Simulation summary

Compound  System  Theory  Remark  Result
Sn atom inserted into amorphous Cu$_{50}$Ta$_{50}$  optimized from starting points in the largest free-volume pockets, avg. over sites  RPBE on r2SCAN geometries  the same calculation in r2SCAN missed its lab check; a learned potential made the glass; other atoms move most in some hops; single hops understate the barrier to diffusion  minimum migration energy for one hop 1.07 eV
a-In–Ga–Zn–O with cation ratio In:Ga:Zn = 1:1:2  O atom (bonded to 2 Ga and 1 Zn at 1.84 to 1.95 Å), non-defective cell, melt-quench realization 2  r2SCAN with semicore states  such values missed their lab check; a learned potential made the glass  ¹⁷O quadrupole coupling constant (C_Q) 4.95 MHz